{"compound": "Sn2Au2Sb", "space_group": "Cmc2_1", "method": "r2SCAN+rVV10", "density of states within about 0.4 eV of the Fermi level [states/eV per atom]": 0.380}
{"compound": "Ti2PdIn", "space_group": "P4/mmm", "system": "neutral Pd vacancy, 32-atom cell", "method": "r2SCAN+SOC", "density of states within about 0.4 eV of the Fermi level [states/eV per atom]": 1.133}
{"compound": "Zn5Ni3La2", "space_group": "P-4m2", "method": "MS-PBEl", "density of states within about 0.4 eV of the Fermi level [states/eV per atom]": 0.663}
{"compound": "BaNi2Cu3", "space_group": "Cmcm", "system": "neutral Ba vacancy, 24-atom cell", "method": "hybrid DFT (HSE06)", "density of states within about 0.4 eV of the Fermi level [states/eV per atom]": 0.376}
{"compound": "Zn2Ni6N", "space_group": "P4/mmm", "system": "In dopant on a Zn site (In_Zn), 1 in 8", "method": "DFT-PBEsol", "density of states within about 0.4 eV of the Fermi level [states/eV per atom]": 0.745}
{"compound": "Sn6ScCa", "space_group": "P4/mmm", "system": "Hf dopant on a Sc site (Hf_Sc), 1 in 4", "method": "HISS", "density of states within about 0.4 eV of the Fermi level [states/eV per atom]": 0.375}
{"compound": "Al3CuCo2", "space_group": "P4/mmm", "system": "Ni dopant on a Cu site (Ni_Cu), 1 in 4", "method": "HSE12s", "density of states within about 0.4 eV of the Fermi level [states/eV per atom]": 0.195}
{"compound": "NiNbTe5", "space_group": "P2_1/m", "system": "Zn dopant on a Ni site (Zn_Ni), 1 in 4", "method": "rVV10", "density of states within about 0.4 eV of the Fermi level [states/eV per atom]": 0.398}